First-principles data

compound	method	remark	tungsten-fluorine distance in the activated complex (bond being broken) [Å]	Al···F distance in the TS geometry (bond making) [Å]	ν_imag of the transition state (magnitude, slab frozen) [1/cm]	net Bader charge of the adsorbate at the transition state [e]	ΔZPE‡ (forward) [eV]
the reaction Al(CH3)3* + WOF4* → Al(CH3)3F* + WOF3* on W(110)	rev-vdW-DF2	further bonds break past the saddle	2.19	2.85	71	-1.72	0.03